compound & case & theory & remark & core-level Ir 4f7/2 binding energy (from the Fermi level, calibrated to one measured line) [eV] & core-level Ir 4f7/2 binding-energy shift (relative to the substrate's own line) [eV] \\
\hline
0.25 ML O(fcc)/Ir(111)-(2×2) & surface Ir atom (bonded to O and 9 Ir, and to Cl of the adsorbate; 1.1 Å below the adsorbate-free surface's top heavy atom) beside intact adsorbed MoOCl4, surface coverage 0.98 nm⁻² & PBEsol ΔSCF on r2SCAN+rVV10 geometries & its lab check passed, but had no case like this; at best metastable, as a reacted form is lower & 60.94 & 0.13 \\